the reaction Ni(CH2CHCH2)* + H* → Ni* + CH3CHCH2* on Al-terminated Ni2Al3(10-11) by harmonic transition-state theory on rev-vdW-DF2 (remark: this method missed its lab check on barriers; the surface itself rearranges; the saddle is only one stage's, and another may be higher; DFT didn't follow the whole path) -> log10 k_fwd (s⁻¹ per site, unit coverages) at 200 °C -2.6, log10 k_fwd (s⁻¹ per site, unit coverages) at 300 °C 0.0, log10 k_fwd (s⁻¹ per site, unit coverages) at 400 °C 1.8
reaction iPr-amd* → CH3CH(CH3)NCCH3* + CH3CH(CH3)N* on Co/Si-terminated CoSi2(110), iPr-amd: N,N'-diisopropylacetamidinate by r2SCAN+rVV10//rev-vdW-DF2 (remark: the same calculation in rev-vdW-DF2 missed its lab check) -> intrinsic activation energy of the surface step, from the adsorbed reactant 0.62 eV
α-cristobalite SiO2(101) surface with 4.9 single silanol groups per nm², band of the torsion of OH bonded to Si (one mode per cell) at the reacting site after the step O-SiMe3* + Sn(NMe2)4 → O-Sn(NMe2)3* + SiMe3(NMe2) (earlier: SiMe3(NMe2) binds at O-H and loses NMe2 as HNMe2), supercell cross-section 1.6 nm² by GGA-PBEsol (remark: such values missed their lab check in r2SCAN+rVV10; the product may have lower forms) -> ν̃_harm 880 cm-1
regular As-As bond with added H and OH near the interface of Al2O3 on As-terminated In0.5Ga0.5As(001), 1.2 Å below the upper Al2O3/As-terminated In0.5Ga0.5As(001) interface (interface 1), in the In0.5Ga0.5As by HISS (remark: one site in one model; a lower structure may be missing; includes a wider rearrangement of the stack; not checked against measurements) -> passivation reaction energy (negative if exothermic) exchanging atoms with H2 molecules and O2 molecules at a Fermi level at mid-gap of In0.5Ga0.5As -4.22 eV, passivation reaction energy (negative if exothermic) from H2O (Fermi level at mid-gap of In0.5Ga0.5As) -1.47 eV
wurtzite ZnO (space group P63mc), Ag on Zn's site next to a vacancy of Zn, charge -2, spin 1/2, about Cs symmetry, nucleus: Zn with 4 O at 1.89 to 2.00 Å, 2.96 Å from the atom with the most spin, mean of 2 alike by r2SCAN on HSE06 geometries -> ⁶⁷Zn electric quadrupole coupling e²qQ/h -15.7 MHz, spin-up minus spin-down electron count in the atom's Voronoi cell 0.004 electrons
TaB2 (space group P6/mmm), Ni migration by the vacancy mechanism, on Ta's site, paired with a vacancy of Ta by optB86b-vdW on r2SCAN geometries (remark: not checked against measurements; activation energies built on it missed their lab check) -> migration energy in the (001) plane 4.73 eV, upper bound on the 3D migration barrier 7.50 eV, highest transition-state energy among the impurity hops, referenced to the ground-state impurity–vacancy complex 4.73 eV
amorphous 2:1:3 indium-gallium-zinc oxide, O atom (neighbours Zn at 1.94 Å (which has 4 O), Ga at 2.01 Å (5 O), Zn at 2.12 Å (4 O), In at 2.33 Å (6 O); 3.14 Å from the defect) at an O vacancy (charge +2; the missing O was bonded to 2 Ga and 2 Zn; nearest metals Ga at 1.9 Å, Zn at 2.4 Å, Ga at 2.4 Å, Zn at 2.5 Å and Zn at 3.6 Å), spectrum broadened by 1 eV, photon energies calibrated using the experimental ZnO peak by r2SCAN with half a core hole (remark: not checked against measurements; a learned potential made the glass; includes a lasting rearrangement of the glass) -> maximum cross-section σ_max of the 1st of 3 O K-edge absorption peaks 1.43 Mb, O K-edge XAS peak cross-section (peak 2 of 3) 0.75 Mb, O K-edge absorption cross section at the 3rd of 3 peaks 0.51 Mb
reaction Ru(cymene)(tmm)* + O* → Ru(cymene)* + CH2C(CH2)CH2O* on Ru(0001) precovered with 5.0 O per nm², 1.59 nm² cell, cymene: p-cymene, tmm: trimethylenemethane by optB88-vdW//rev-vdW-DF2 (remark: the same calculation in rev-vdW-DF2 missed its lab check on clean surfaces' barriers; the clean surface's value is doubtful; DFT didn't follow the whole path; the clean surface's cell may differ in width; it binds differently on the clean surface) -> E_TS(covered) − E_TS(clean), both relative to the gas phase -0.31 eV
c-In2O3, complex formed by N replacing O and Al replacing In, charge +2, spin 1/2, on the In site with 6 O at a mean 2.19 Å, about C1 symmetry, nucleus: In with 6 O at 2.10 to 2.28 Å, 3.18 Å from the atom with the most spin by DD-PBE0 on HSE06 geometries -> ¹¹⁵In nuclear quadrupole coupling constant 197 MHz, spin-up minus spin-down electron count in the atom's Voronoi cell 0.005 electrons
tetragonal SrTiO3(001) in a reconstructed, hydroxylated SrO-terminated form with OH shared between two Sr and lattice OH, after adsorption of 0.8 HCl nm⁻², reaction HCl(g) → HCl(surface, split or whole), 1.21 nm^2 surface supercell by RPA@PBEsol//r2SCAN+rVV10 (remark: not checked against measurements; a rebuilt layer, which a real surface needn't reach) -> ΔE_r averaged over coverage from 0 to this value -1.95 eV
an adlayer of NH2 on Si/Ti-terminated Ti5Si3(0001), 1.44 nm² cell by RPBE//rev-vdW-DF2 (remark: not checked against measurements; the program warned about an electronic state) -> E_f per adsorbate at 0.7 nm⁻² (average, referenced to NH3(g) and H2(g)) -0.96 eV, E_f per adsorbate at 2.8 nm⁻² (average, referenced to NH3(g) and H2(g)) -0.77 eV, E_f per adsorbate at 4.2 nm⁻² (average, referenced to NH3(g) and H2(g)) -0.59 eV, E_f per adsorbate at 6.9 nm⁻² (average, referenced to NH3(g) and H2(g)) -0.29 eV, E_f per adsorbate at 8.3 nm⁻² (average, referenced to NH3(g) and H2(g)) -0.17 eV, E_f per adsorbate at 9.7 nm⁻² (average, referenced to NH3(g) and H2(g)) -0.04 eV
otherwise adsorbate-free AlN(10-10) surface, reaction Ga(CH3)3(g) + NH2* → NH(Ga(CH3)2)* + CH4(g) (exchange with a surface group; the two bonds swap partners) at a surface Al atom, H on an adjacent N, 1.23 nm² surface cell by transition-state theory on r2SCAN+rVV10 (remark: not checked against measurements; other bonds change too; the reference surface relaxed to a lower form; the surface rearranged as it relaxed) -> log rate (base 10, s⁻¹ per free site) with the gas at 1 Torr as the initial state, at 1100 °C 4.1, log rate (base 10, s⁻¹ per free site) with the gas at 1 Torr as the initial state, at 1350 °C 3.5, log rate (base 10, s⁻¹ per free site) with the gas at 1 Torr as the initial state, at 1600 °C 3.0
diamond cubic Si (space group Fd-3m), W on Si's site, charge -1, spin 1/2, about D2d symmetry, nucleus: Si with 4 Si at 2.35 to 2.36 Å, 5.95 Å from the atom with the most spin, mean of 4 alike by HSE06 hybrid DFT -> spin-up minus spin-down electron count in the atom's Voronoi cell 0.004 electrons, local p-channel spin population (PAW-sphere projection) 0.001 electrons
interfacial Mn in the Rh(111)/N-TiN(111) coincidence interface (N-terminated TiN), one impurity atom per 1.00 nm², near-coincidence match of 16:13 surface cells, in-plane rotation 13.9°, misfit accommodated by straining TiN -0.4% and -0.4% by r2SCAN meta-GGA (remark: not checked against measurements; an idealized interface, with no sites tried inside the TiN; the host has moments that may be an artifact) -> solute segregation energy to the free TiN fracture surface relative to a substitutional site in bulk Rh (negative if bound) -0.72 eV
am-InGaZnO4, O atom (bonded to 2 In and 1 Ga; 2.80 Å from the defect) at an O vacancy with one H 4.1 Å away (charge -1; as H on metal; the missing O was bonded to 2 Ga and 1 Zn; the metals nearest to the vacant site are In at 2.0 Å, In at 2.1 Å, In at 2.4 Å, Ga at 2.8 Å and Ga at 3.5 Å) by LAK on r2SCAN geometries (remark: such values missed their lab check; a learned potential made the glass; it may ionize in a larger cell; metals trap two of the electrons, and in HSE06 such forms are almost never as stable as charge +1) -> ¹⁷O C_Q 5.31 MHz
SiH4(ads) → SiH3(ads) + H(ads) on acetylacetonate-covered Ir(111) (1.9 ligands/nm²), 1.61 nm² cell, acac: acetylacetonate by RPBE//rev-vdW-DF2 (remark: an adsorbed state may be short-lived; it may split as it lands; the path may rise further; only an estimate, as no saddle converged; the reactant is unbound in this method, so this means little) -> intrinsic activation energy of the surface step, from the adsorbed reactant 0.29 eV